Simulation summary

[r²SCAN+rVV10] bare Rh(111), reaction H2 → H* + H* (dissociative adsorption), 0.99 nm² cell (remark: this method missed its lab check on barriers; r2SCAN+rVV10's magnetism here may be an artefact): transition-state energy relative to the adsorbed state = 0.01 eV, ΔE_TS with reactants at infinite separation as reference = -0.63 eV, reverse reaction barrier = 0.60 eV
[r²SCAN-D4//PBE0-D3(BJ)] gas-phase reaction SiHCl3 + HF → SiHFCl2 + HCl (remark: not checked against measurements; the barrier from the reactants' complex may be much higher): one-step barrier height in enthalpy at 298 K with respect to the free reactants = 92.0 kJ mol⁻¹
[HSE06 on r²SCAN geometries] amorphous InGaZnO4 of low density (5.24 g/cm³), O atom (bonded to 2 Ga and 1 Zn; 2.95 Å from the defect) at an O vacancy holding one H (charge +1; as H on metal; the missing O was bonded to 2 Ga and 1 Zn; nearest metals Ga at 1.8 Å, Zn at 2.0 Å, Ga at 2.7 Å, Zn at 3.1 Å and Zn at 3.6 Å) (remark: such values missed their lab check; a learned potential made the glass): ¹⁷O quadrupolar coupling constant C_Q = -5.48 MHz
[HSE06-D3(BJ)//r²SCAN+rVV10] α-cristobalite SiO₂(101) slab terminated by 4.9 single Si–OH groups per nm² of surface, etch step (*O)3Si(NH2) + HF(g) + H2O(g) → (*O)2SiF(NH2) + *OH + H2O(g) (HF breaking the Si-O back bond, with H2O as the proton's relay), 1.63 nm² cell: computed pre-reaction bandgap of the thin slab with surface states = 6.97 eV, vacuum-aligned HOMO level of the starting slab = -8.25 eV, slab conduction band minimum (CBM) including surface states, relative to vacuum, before reaction = -1.28 eV, computed band gap E_g of the thin slab after reaction (surface states included, any gas-phase product removed) = 7.21 eV, highest occupied energy level of the slab relative to vacuum after the reaction step and removal of any gaseous product = -8.44 eV, lowest unoccupied eigenvalue of the reacted slab, referenced to the vacuum level, with no gas-phase products present = -1.24 eV
[PBE0-D3(BJ)] gaseous MoOCl: energy of the broken-symmetry doublet relative to the quartet = 48.6 kJ/mol
[r²SCAN] amorphous In-Ga oxide (In:Ga = 1:2), Ga atom (bonded to 4 O; 3.59 Å from the defect) at an O vacancy holding two H (charge +2; as one H on metal and a hydroxyl; the missing O was bonded to 4 Ga; nearest metals Ga at 1.8 Å, Ga at 2.0 Å, Ga at 2.2 Å, Ga at 2.2 Å and Ga at 3.3 Å) (remark: such values missed their lab check; a learned potential made the glass): ⁷¹Ga C_Q = -14.4 MHz, EFG asymmetry parameter η = 0.38
[harmonic transition-state theory on rev-vdW-DF2] reaction Al(CH3CH(CH2)CH3)2* → Al(CH3CH(CH2)CH3)* + CH3CH(CH2)CH3* on Al-terminated γ-TiAl(110) (remark: this method missed its lab check on barriers; no saddle, as the path falls straight to the products): log₁₀ of the forward rate constant k_f (s⁻¹) at 200 °C = 12.6, log₁₀ of the forward rate constant k_f (s⁻¹) at 300 °C = 12.5, log₁₀ of the forward rate constant k_f (s⁻¹) at 400 °C = 12.5, lg(k_rev/s⁻¹) at 300 °C, site-normalised, unit coverages = 11.1
[r²SCAN] amorphous 2:1:1 indium-gallium-zinc oxide, O atom (bonded to 2 In and 1 Ga at 1.93 to 2.07 Å), defect-free, quenched sample 1 (remark: such values missed their lab check; a learned potential made the glass): ¹⁷O quadrupolar coupling constant C_Q = 4.89 MHz, EFG asymmetry parameter η = 0.36